Calculated properties

compound & symmetry & case & theory & result \\
\hline
rhombohedral Cd$_{2}$HgZnS$_{4}$ & R3m, rhombohedral & - & r2SCAN & electron effective mass 0.12 m_e \\
cubic Tl$_{2}$SCl$_{6}$ & Fm-3m, cubic & - & PBEsol & formation energy -0.61 eV/atom \\
Ba3MoO6 & C2/m & +2% biaxial strain in the (010) plane & SCAN+rVV10 & calculated band gap 2.31 eV \\
AsSeI & P3m1 & - & HLE16 & mean electronic relative permittivity 11.85; long-wavelength refractive index (mean over directions) 3.442 \\
Li2CdGeSe2Te2 & Fmm2 & +2% biaxial strain in the (010) plane & PBEsol & energy relative to the unstrained cell 3.778 meV/atom; mean in-plane stress, positive in tension 1.108 GPa \\
Mg6ZnO7 & R-3m & - & r2SCAN & formation energy -2.83 eV/atom \\
cubic K$_{2}$NaSb & F-43m, cubic & - & HSE06 & calculated smallest direct gap 1.274 eV \\
Al2Se5 & C2/m & -3% uniaxial strain along [010], other dimensions held & r²SCAN+rVV10 & energy relative to the unstrained cell 7.747 meV/atom; uniaxial stress, positive in tension -3.301 GPa \\